compound & case & functional & remark & result \\
\hline
orthorhombic Hf0.5Zr0.5O2(100) on amorphous SiO2 & O vacancy with 2 La in place of Zr and Hf beside it (charge 0; 0.8 Å into the orthorhombic Hf0.5Zr0.5O2 from the interface; nearest its centre are La at 1.6 Å, O at 1.7 Å and La at 1.9 Å) in a stack & PBEsol on HSE06 geometries & atoms' shifts narrowly missed their lab check; one small model of the interface; the alloy is an ordered stand-in & initial-state O 1s binding-energy shift caused by the defect (one atom 3.3 Å from the defect's centre, the 3rd highest in value of 3 sorts there) -0.37 eV; initial-state O 1s binding-energy shift caused by the defect (one atom 3.3 Å from the defect's centre, the 2nd highest in value of 3 sorts there) -0.18 eV; initial-state O 1s binding-energy shift caused by the defect (one atom 3.3 Å from the defect's centre, the highest in value of 3 sorts there) 0.00 eV; initial-state Si 2p binding-energy shift caused by the defect (one atom 3.3 Å from the defect's centre) 0.16 eV; initial-state O 1s binding-energy shift caused by the defect (one atom 3.4 Å from the defect's centre) 0.22 eV; initial-state O 1s binding-energy shift caused by the defect (one atom 3.5 Å from the defect's centre) -0.20 eV \\
SiO2 on Si(001) & regular Si-Si bond with added 2 F (charge 0; 1.1 Å into the amorphous SiO2 from the interface; nearest its centre are Si at 1.2 Å, F at 1.4 Å and O at 1.5 Å) in a stack & PBEsol on HSE06 geometries & atoms' shifts narrowly missed their lab check; one small model of the interface; atoms move off their sites & initial-state O 1s binding-energy shift caused by the defect (one atom 5.7 Å from the defect's centre) -0.08 eV; initial-state O 1s binding-energy shift caused by the defect (one atom 5.9 Å from the defect's centre) -0.04 eV \\
amorphous ZrO$_2$ layer between (001)-oriented TiN electrodes with an additional 5.2 oxygen atoms per square nanometre & O vacancy (2.0 Å into the amorphous ZrO2 from the electrode's outer plane; nearest its centre are O at 0.4 Å, Zr at 1.9 Å and Ti at 2.0 Å) in a stack & PBEsol on r2SCAN geometries & atoms' shifts narrowly missed their lab check; one small model of the interface; includes a wider rearrangement of the stack; atoms move off their sites; the defect has rebonded away from its first site & initial-state O 1s binding-energy shift caused by the defect (one atom 3.3 Å from the defect's centre) 0.05 eV; initial-state N 1s binding-energy shift caused by the defect (one atom 3.3 Å from the defect's centre) 0.18 eV; initial-state O 1s binding-energy shift caused by the defect (one atom 3.4 Å from the defect's centre) -0.07 eV; initial-state Ti 2p binding-energy shift caused by the defect (one atom 3.4 Å from the defect's centre) 0.01 eV; initial-state O 1s binding-energy shift caused by the defect (one atom 3.5 Å from the defect's centre) 0.32 eV \\
(001)-oriented monoclinic HfO$_2$ on amorphous SiO$_2$ & O vacancy (charge 0; 0.8 Å into the monoclinic HfO2 from the interface; nearest its centre are Hf at 1.7 Å, Hf at 1.8 Å and O at 2.5 Å) in a stack & PBEsol on HSE06 geometries & atoms' shifts narrowly missed their lab check; one small model of the interface & initial-state O 1s binding-energy shift caused by the defect (mean over 2 atoms 3.7 Å from the defect's centre) 0.01 eV; initial-state Si 2p binding-energy shift caused by the defect (one atom 3.7 Å from the defect's centre) 0.02 eV; initial-state Hf 4f binding-energy shift caused by the defect (one atom 3.8 Å from the defect's centre) 0.05 eV \\
4H-SiC with SiO$_2$ films on its polar faces & Si dangling bond (backed by three O) with As in place of the Si (charge 0; 4.7 Å into the amorphous SiO2 from the interface at the Si face (0001) of 4H-SiC; nearest its centre are As at 0.0 Å, O at 1.7 Å and O at 1.8 Å) in a stack & PBEsol on HSE06 geometries & atoms' shifts narrowly missed their lab check; one small model of the interface & initial-state O 1s binding-energy shift caused by the defect (one atom 3.1 Å from the defect's centre) 0.08 eV; initial-state Si 2p binding-energy shift caused by the defect (one atom 3.2 Å from the defect's centre) -0.03 eV; initial-state O 1s binding-energy shift caused by the defect (one atom 3.4 Å from the defect's centre) -0.08 eV; initial-state O 1s binding-energy shift caused by the defect (one atom 3.5 Å from the defect's centre, the lower in value of 2 sorts there) -0.03 eV; initial-state O 1s binding-energy shift caused by the defect (one atom 3.5 Å from the defect's centre, the higher in value of 2 sorts there) 0.05 eV; initial-state O 1s binding-energy shift caused by the defect (one atom 3.6 Å from the defect's centre) 0.05 eV \\
a-SiO$_2$ between two Mo(110) contacts (1.8 extra O/nm²) & La on Mo's site (1.6 Å into the amorphous SiO2 from the electrode's outer plane; nearest its centre are La at 0.0 Å, O at 2.2 Å and O at 2.5 Å) in a stack & PBEsol on r2SCAN geometries & atoms' shifts narrowly missed their lab check; one small model of the interface; the stack has a lower, rebuilt form; includes a wider rearrangement of the stack; atoms move off their sites & initial-state O 1s binding-energy shift caused by the defect (one atom 2.2 Å from the defect's centre) -0.36 eV; initial-state O 1s binding-energy shift caused by the defect (one atom 2.5 Å from the defect's centre) -0.01 eV; initial-state O 1s binding-energy shift caused by the defect (one atom 2.8 Å from the defect's centre) 0.77 eV; initial-state O 1s binding-energy shift caused by the defect (one atom 2.9 Å from the defect's centre, the lower in value of 2 sorts there) 0.65 eV; initial-state O 1s binding-energy shift caused by the defect (one atom 2.9 Å from the defect's centre, the higher in value of 2 sorts there) 0.93 eV; initial-state Mo 3d binding-energy shift caused by the defect (one atom 3.0 Å from the defect's centre) -0.29 eV \\
bilayer of a-HfO$_2$ on top of a-In$_2$O$_3$ & O vacancy with 2 N in place of 2 O beside it (charge +6; 0.7 Å into the amorphous In2O3 from the interface; nearest its centre are O at 1.1 Å, Hf at 1.2 Å and N at 2.1 Å) in a stack & PBEsol on HSE06 geometries & atoms' shifts narrowly missed their lab check; one small model of the interface; includes a wider rearrangement of the stack; an unsure alignment; atoms move off their sites; the defect has rebonded away from its first site & initial-state O 1s binding-energy shift caused by the defect (one atom 1.1 Å from the defect's centre) 1.48 eV; initial-state Hf 4f binding-energy shift caused by the defect (one atom 1.2 Å from the defect's centre) 0.45 eV; initial-state O 1s binding-energy shift caused by the defect (one atom 2.5 Å from the defect's centre) 0.07 eV; initial-state O 1s binding-energy shift caused by the defect (one atom 2.6 Å from the defect's centre) 0.42 eV; initial-state O 1s binding-energy shift caused by the defect (one atom 2.7 Å from the defect's centre) 2.19 eV; initial-state In 3d binding-energy shift caused by the defect (one atom 2.8 Å from the defect's centre) 0.81 eV \\
SiO2 on Si3N4 & Si dangling bond (backed by two N and one O) with added Br (charge 0; 0.2 Å into the amorphous SiO2 from the interface; nearest its centre are Br at 1.1 Å, Si at 1.1 Å and N at 2.2 Å) in a stack & PBEsol on HSE06 geometries & atoms' shifts narrowly missed their lab check; one small model of the interface & initial-state O 1s binding-energy shift caused by the defect (one atom 3.1 Å from the defect's centre) -0.05 eV; initial-state Si 2p binding-energy shift caused by the defect (one atom 3.2 Å from the defect's centre) 0.02 eV; initial-state O 1s binding-energy shift caused by the defect (one atom 3.4 Å from the defect's centre) -0.02 eV; initial-state Si 2p binding-energy shift caused by the defect (one atom 3.6 Å from the defect's centre, the lower in value of 2 sorts there) -0.07 eV; initial-state Si 2p binding-energy shift caused by the defect (one atom 3.6 Å from the defect's centre, the higher in value of 2 sorts there) 0.24 eV; initial-state O 1s binding-energy shift caused by the defect (one atom 3.6 Å from the defect's centre) -0.14 eV \\
bilayer of a-ZrO$_2$ on top of a-Al$_2$O$_3$ & O vacancy (charge +2; 1.1 Å into the amorphous Al2O3 from the interface; nearest its centre are O at 1.5 Å, Al at 1.7 Å and Al at 2.2 Å) in a stack & PBEsol on HSE06 geometries & atoms' shifts narrowly missed their lab check; one small model of the interface & initial-state O 1s binding-energy shift caused by the defect (one atom 2.7 Å from the defect's centre, the lower in value of 2 sorts there) 0.18 eV; initial-state O 1s binding-energy shift caused by the defect (one atom 2.7 Å from the defect's centre, the higher in value of 2 sorts there) 0.76 eV; initial-state O 1s binding-energy shift caused by the defect (one atom 2.9 Å from the defect's centre, the lower in value of 2 sorts there) 0.25 eV; initial-state O 1s binding-energy shift caused by the defect (one atom 2.9 Å from the defect's centre, the higher in value of 2 sorts there) 0.58 eV; initial-state O 1s binding-energy shift caused by the defect (one atom 3.0 Å from the defect's centre) 0.28 eV; initial-state Al 2p binding-energy shift caused by the defect (one atom 3.2 Å from the defect's centre) 0.60 eV \\
bixbyite-In$_2$O$_3$(001)/a-Al$_2$O$_3$ heterostructure & Mg on In's site with added H (charge 0; 3.8 Å into the bixbyite In2O3 from the interface; nearest its centre are H at 1.1 Å, Mg at 1.1 Å and O at 1.4 Å) in a stack & PBEsol on HSE06 geometries & atoms' shifts narrowly missed their lab check; one small model of the interface & initial-state O 1s binding-energy shift caused by the defect (one atom 1.4 Å from the defect's centre) 0.57 eV; initial-state O 1s binding-energy shift caused by the defect (one atom 1.7 Å from the defect's centre) -0.22 eV; initial-state O 1s binding-energy shift caused by the defect (mean over 2 atoms 2.6 Å from the defect's centre) -0.41 eV; initial-state O 1s binding-energy shift caused by the defect (one atom 2.7 Å from the defect's centre) -0.20 eV; initial-state O 1s binding-energy shift caused by the defect (one atom 2.9 Å from the defect's centre) -0.35 eV; initial-state In 3d binding-energy shift caused by the defect (one atom 3.3 Å from the defect's centre, the lower in value of 2 sorts there) -0.03 eV \\
interface model of orthorhombic Hf$_{0.5}$Zr$_{0.5}$O$_2$(100) on a-Al$_2$O$_3$ & interstitial O (charge 0; 4.1 Å into the amorphous Al2O3 from the interface; nearest its centre are O at 0.0 Å, O at 1.4 Å and Al at 1.8 Å) in a stack & PBEsol on HSE06 geometries & atoms' shifts narrowly missed their lab check; one small model of the interface; the alloy is an ordered stand-in; a lower structure may be missing & initial-state O 1s binding-energy shift caused by the defect (one atom 2.7 Å from the defect's centre, the lower in value of 2 sorts there) 0.13 eV; initial-state O 1s binding-energy shift caused by the defect (one atom 2.7 Å from the defect's centre, the higher in value of 2 sorts there) 0.34 eV; initial-state Al 2p binding-energy shift caused by the defect (one atom 2.7 Å from the defect's centre) 0.27 eV; initial-state O 1s binding-energy shift caused by the defect (one atom 2.8 Å from the defect's centre) 0.02 eV; initial-state O 1s binding-energy shift caused by the defect (one atom 2.9 Å from the defect's centre) -0.11 eV; initial-state Al 2p binding-energy shift caused by the defect (one atom 2.9 Å from the defect's centre) -0.04 eV \\
amorphous HfO$_2$/monolayer WS$_2$ stack & O vacancy (charge +2; 2.1 Å into the amorphous HfO2 from the interface; nearest its centre are O at 1.9 Å, O at 2.4 Å and Hf at 2.4 Å) in a stack & PBEsol on HSE06+D3(BJ) geometries & atoms' shifts narrowly missed their lab check; one small model of the interface; includes a wider rearrangement of the stack & initial-state O 1s binding-energy shift caused by the defect (one atom 1.9 Å from the defect's centre) 0.56 eV; initial-state O 1s binding-energy shift caused by the defect (one atom 2.4 Å from the defect's centre, the lower in value of 2 sorts there) 0.35 eV; initial-state O 1s binding-energy shift caused by the defect (one atom 2.4 Å from the defect's centre, the higher in value of 2 sorts there) 0.74 eV; initial-state Hf 4f binding-energy shift caused by the defect (one atom 2.4 Å from the defect's centre, the lower in value of 2 sorts there) -0.02 eV; initial-state Hf 4f binding-energy shift caused by the defect (one atom 2.4 Å from the defect's centre, the higher in value of 2 sorts there) 0.32 eV; initial-state Hf 4f binding-energy shift caused by the defect (one atom 2.5 Å from the defect's centre) 0.37 eV \\